beta-Ga2O3 (C2/m), Al on Ga's site next to Ca on Ga's site, charge +1, spin 1, on the Ga site with 6 O at a mean 2.00 Å and the Ga site with 6 O at a mean 2.00 Å, about C1 symmetry, nucleus: O with 1 Ga at 1.92 Å, 1 Al at 1.96 Å and 1 Ca at 2.31 Å, 3.71 Å from the atom with the most spin by PBEsol on HSE06 geometries -> ¹⁷O A_iso -11.1 MHz, axial component of the ¹⁷O hyperfine tensor, (A∥ − A_iso)/2 -38.9 MHz, e²qQ/h for ¹⁷O -7.25 MHz, local spin population from Voronoi analysis 0.529 electrons
α-alumina, interstitial Co (Co_i), charge 0, spin 1/2, about C1 symmetry, nucleus: O with 4 Al at 1.84 to 1.94 Å, 2.53 Å from the atom with the most spin by HSE (remark: this charge is never the stable one) -> ¹⁷O A_iso 45.8 MHz, axial component of the ¹⁷O hyperfine tensor, (A∥ − A_iso)/2 3.33 MHz, e²qQ/h for ¹⁷O 2.89 MHz, η_EFG 0.68, local spin population from Voronoi analysis -0.031 electrons, s-projected spin magnetization within the atom's PAW sphere -0.005 electrons
monoclinic hafnium oxide (#14), complex of Ba substituting for Hf and W substituting for Hf (Ba_Hf–W_Hf), charge -1, spin 1/2, about C1 symmetry, nucleus: O with 1 W at 2.11 Å and 3 Hf at 2.17 to 2.36 Å, 2.11 Å from the atom with the most spin by HSE -> ¹⁷O A_iso -0.70 MHz, axial component of the ¹⁷O hyperfine tensor, (A∥ − A_iso)/2 -7.00 MHz, e²qQ/h for ¹⁷O -1.78 MHz, η_EFG 0.26, local spin population from Voronoi analysis 0.056 electrons, atomic p spin population ρp (PAW sphere) 0.021 electrons
magnesium oxide (MgO), complex of B substituting for Mg and Li substituting for Mg (B_Mg–Li_Mg), charge -1, spin 1/2, about Cs symmetry, nucleus: O with 5 Mg at 1.96 to 2.05 Å, 2.8 Å from the atom with the most spin, mean of 2 alike by DD-PBE0 on HSE06 geometries -> ¹⁷O A_iso -39.4 MHz, axial component of the ¹⁷O hyperfine tensor, (A∥ − A_iso)/2 -4.30 MHz, e²qQ/h for ¹⁷O 1.69 MHz, local spin population from Voronoi analysis 0.039 electrons
HfZrO4 (Pc), Al on Hf's site next to F on O's site, polar orthorhombic phase, Hf and Zr in alternate (001) planes, charge +1, spin 1/2, on the O site with 2 Hf and 1 Zr at a mean 2.11 Å, about C1 symmetry, nucleus: O with 2 Hf at 2.01 to 2.20 Å and 1 Zr at 2.16 Å, 2.72 Å from the atom with the most spin by PBEsol on HSE06 geometries (remark: a lower, rearranged state exists) -> ¹⁷O A_iso -3.80 MHz, axial component of the ¹⁷O hyperfine tensor, (A∥ − A_iso)/2 -9.60 MHz, e²qQ/h for ¹⁷O 1.43 MHz, local spin population from Voronoi analysis 0.059 electrons
ZrSiO4 (I41/amd), La on Zr's site next to Y on Zr's site, charge 0, spin 1, about C1 symmetry, nucleus: O with 1 Si at 1.62 Å, 1 Zr at 2.17 Å and 1 Y at 2.62 Å, 6.99 Å from the atom with the most spin by r2SCAN on HSE06 geometries (remark: the defect's images may have set the spin's place; in a test radical the isotropic part was over 25% off the all-electron value) -> ¹⁷O A_iso -23.6 MHz, axial component of the ¹⁷O hyperfine tensor, (A∥ − A_iso)/2 -31.3 MHz
baddeleyite (zirconia), Y substituting for Zr (Y_Zr), charge +1, spin 1, about C1 symmetry, nucleus: O with 3 Zr at 2.07 to 2.14 Å, 5.01 Å from the atom with the most spin by r2SCAN on HSE06 geometries (remark: a lower, rearranged state exists; in a test radical the isotropic part was over 25% off the all-electron value) -> ¹⁷O A_iso -3.65 MHz, axial component of the ¹⁷O hyperfine tensor, (A∥ − A_iso)/2 -3.27 MHz
rutile tin dioxide, Ru substituting for Sn (Ru_Sn), charge +1, spin 3/2, about D2h symmetry, nucleus: O with 1 Ru at 1.98 Å and 2 Sn at 2.11 Å, 1.98 Å from the atom with the most spin, mean of 2 alike by HSE -> ¹⁷O A_iso -1.72 MHz, axial component of the ¹⁷O hyperfine tensor, (A∥ − A_iso)/2 -4.01 MHz, e²qQ/h for ¹⁷O 6.48 MHz, η_EFG 0.60, local spin population from Voronoi analysis 0.092 electrons, s-projected spin magnetization within the atom's PAW sphere 0.001 electrons